Calculated properties

Compound	Space group	Method	Result
Ba3MgP2O	#123	DFT-PBE	mass density 3.708 g/cm^3; average nearest-neighbor distance 2.590 Å; unit-cell parameter a 4.584 Å; cell length c 10.96 Å; mean distance d_avg of the 2 nearest atoms from the Mg site 2.387 Å
GaIn2P2As	#156	DFT (LDA)	mass density 5.048 g/cm^3; average nearest-neighbor distance 2.446 Å; unit-cell parameter a 4.073 Å; cell length c 9.986 Å; mean distance d_avg of the 4 nearest atoms from the In site 2.523 Å
AuScSSe	Pmm2	PBE+D3(BJ)	mass density 7.388 g/cm^3; average nearest-neighbor distance 2.526 Å; unit-cell parameter a 4.103 Å; b 4.638 Å; cell length c 4.169 Å; mean distance d_avg of the 8 nearest atoms from the Sc site 2.866 Å
BaZnCd2O4	#123	DFT-PBEsol	mass density 6.745 g/cm^3; average nearest-neighbor distance 2.286 Å; unit-cell parameter a 4.291 Å; cell length c 6.573 Å; mean distance d_avg of the 8 nearest atoms from the Zn site 2.595 Å
BaPbSn2O6	#123	DFT-PBEsol	mass density 8.135 g/cm^3; average nearest-neighbor distance 2.216 Å; unit-cell parameter a 4.107 Å; cell length c 8.204 Å; mean distance d_avg of the 12 nearest atoms from the Ba site 2.914 Å
GeSnSeTe	#187	r²SCAN+D3(BJ)	mass density 4.792 g/cm^3; average nearest-neighbor distance 2.730 Å; unit-cell parameter a 3.903 Å; cell length c 20.90 Å; mean distance d_avg of the 3 nearest atoms from the Ge site 2.733 Å
BaSrZr2O6	#65	DFT-PBEsol	mass density 5.868 g/cm^3; average nearest-neighbor distance 2.213 Å; unit-cell parameter a 8.227 Å; b 8.277 Å; cell length c 4.184 Å; minimum pair distance r_min around Zr sites 2.080 Å
Tl2PbO3	#63	DFT-PBEsol	mass density 9.588 g/cm^3; average nearest-neighbor distance 2.244 Å; unit-cell parameter a 10.37 Å; b 7.305 Å; cell length c 6.073 Å; mean distance d_avg of the 5 nearest atoms from the Tl site 2.843 Å
Pb2RuNbO6	#87	DFT-PBE	mass density 8.967 g/cm^3; average nearest-neighbor distance 2.146 Å; unit-cell parameter a 5.680 Å; cell length c 8.086 Å; mean distance d_avg of the 12 nearest atoms from the Pb site 2.850 Å
Al4P2AsSb	P-42m	DFT (r2SCAN)	mass density 3.289 g/cm^3; average nearest-neighbor distance 2.441 Å; unit-cell parameter a 5.696 Å; cell length c 5.704 Å; mean distance d_avg of the 4 nearest atoms from the Al site 2.470 Å
Zn6Se5Te	#146	DFT (LDA)	mass density 5.613 g/cm^3; average nearest-neighbor distance 2.431 Å; unit-cell parameter a 6.903 Å; cell length c 19.67 Å; mean distance d_avg of the 4 nearest atoms from the Zn site 2.448 Å
NiPt	#187	DFT-PBEsol	mass density 16.14 g/cm^3; average nearest-neighbor distance 2.605 Å; unit-cell parameter a 2.682 Å; cell length c 4.190 Å; mean distance d_avg of the 12 nearest atoms from the Ni site 2.644 Å